At the HSE06 level, a neutral germanium-on-sulfur antisite defect (5-fold site) in Ge6S3SeTe2 [P1] (relative to the pure elements, supercell of 24 atoms) (remark: doubtful: it includes the strain energy of another functional's geometry) shows a formation energy of 1.6 eV.

According to PBEsol, a neutral Ga-on-Fe antisite (next to 6 Co and 2 Fe) in Fe3Co3Ga2 [Pmmm] (32-atom cell, from the pure elements) has a formation energy of -0.6 eV.

At the optB86b-vdW level, a neutral oxygen vacancy (site 2 of 5) in Sn3GeO5 [P21] (relative to the pure elements, supercell of 36 atoms) (remark: doubtful: it includes the strain energy of another functional's geometry) shows a formation energy of 3.3 eV.

At the r2SCAN+D3(BJ) level, a neutral Se vacancy (site 4 of 7) in Zr2Sn3S3Se7 [P1] (30-atom cell, from the pure elements) shows a formation energy of 1.3 eV.

At the SG4 level, a neutral yttrium-on-indium antisite defect (site 3 of 3) in Y2AuIn8 [Cmmm] (relative to the pure elements, supercell of 33 atoms) (remark: doubtful: it includes the strain energy of another functional's geometry) shows a formation energy of -0.4 eV.

At the HSE06 level, a neutral calcium vacancy in CaPd2P2 [P2/m] (relative to the pure elements, supercell of 30 atoms) (remark: doubtful: it includes the strain energy of another functional's geometry) shows a formation energy of 3.0 eV.

According to HSE06, a neutral niobium-on-tantalum antisite defect in Ta2Nb4Si5 [C2/c] (relative to the pure elements, supercell of 44 atoms) (remark: doubtful: it includes the strain energy of another functional's geometry) has a formation energy of -0.2 eV.

At the r²SCAN level, a neutral strontium vacancy in SrGeSe3 [C2/m] (relative to the pure elements, supercell of 30 atoms) shows a formation energy of 6.2 eV.

According to HSE06, a neutral nitrogen self-interstitial in GaAl2N3 [P4/nmm] (relative to the pure elements, supercell of 48 atoms) (remark: doubtful: it includes the strain energy of another functional's geometry) has a formation energy of 4.9 eV.

At the HSE06 level, a neutral Si interstitial in Ge11SiC4 [Pm] (48-atom cell, from the pure elements) (remark: doubtful: it includes the strain energy of another functional's geometry) shows a formation energy of 3.2 eV.

According to optB86b-vdW, a neutral In vacancy in In2GaTe3 [P-3m1] (24-atom cell, from the pure elements) (remark: doubtful: it includes the strain energy of another functional's geometry) has a formation energy of 0.6 eV.

At the r2SCAN+D3(BJ) level, a neutral sulfur vacancy (site 2 of 3) in Pt2S3Se [Pm] (relative to the pure elements, supercell of 24 atoms) shows a formation energy of 2.2 eV.

At the HSE06 level, a neutral Ga-on-Se antisite (next to 2 Ga and 2 In) in In3Ga3Se8 [R-3m] (28-atom cell, from the pure elements) (remark: doubtful: it includes the strain energy of another functional's geometry) shows a formation energy of 0.9 eV.

According to r²SCAN, a neutral boron-on-ruthenium antisite defect in Mg3Ru3Ga2B [P-62m] (relative to the pure elements, supercell of 27 atoms) has a formation energy of 1.3 eV.

At the PBEsol level, a neutral palladium-on-iron antisite defect (next to 2 Fe, 4 Ni, 4 Pd and 2 Pt) in Fe3PtPd2Ni2 [Cm] (relative to the pure elements, supercell of 32 atoms) shows a formation energy of 0.0 eV.

At the SOGGA level, a neutral hafnium-on-copper antisite defect in KCuHfS3 [Cmcm] (relative to the pure elements, supercell of 36 atoms) (remark: doubtful: it includes the strain energy of another functional's geometry) shows a formation energy of 0.3 eV.